Formula & Symmetry & Functional & Result \\
\hline
Sr$_3$Sn$_2$VO$_9$ & C2/m, #12 & r²SCAN+U & mean spins with what they induce (V) 1 μB \\
Fe2TeO6 & P42/mnm & r2SCAN meta-GGA & mean spins with what they induce (Fe) 4.84 μB \\
AgPdPt2O6 & Cmmm & r2SCAN meta-GGA & mean spins with what they induce (Ag) 0.39 μB \\
Ca$_2$MnN$_2$ & C2/m, #12 & r2SCAN meta-GGA & mean spins with what they induce (Mn) 2.3 μB \\
MnFeAlS$_4$ & P4$_1$22, #91 & r2SCAN meta-GGA & mean spins with what they induce (Mn) 4.59 μB; mean spins with what they induce (Fe) 4.59 μB \\
VWF6 & R-3 & r²SCAN+U & mean spins with what they induce (V) 3 μB; mean spins with what they induce (W) 2 μB \\
V$_2$MnAl & Immm, #71 & r2SCAN meta-GGA & mean spins with what they induce (V) 1.67 μB; mean spins with what they induce (Mn) 2.63 μB \\
RbCrP2Se6S & C2 & r²SCAN+rVV10 & mean spins with what they induce (Cr) 3 μB \\
CaTcO$_4$ & I4$_1$/a, #88 & r2SCAN meta-GGA & mean spins with what they induce (Tc) 1 μB \\
Co(C$_4$H$_6$N$_8$)(N$_3$)$_2$ & P$\bar{1}$, #2 & r²SCAN+rVV10 & mean spins with what they induce (Co) 3 μB \\
FeTiO$_3$ & Cmcm, #63 & r²SCAN+U & mean spins with what they induce (Fe) 4 μB \\
MnSnTeO6 & P321 & r²SCAN+U & mean spins with what they induce (Mn) 5 μB \\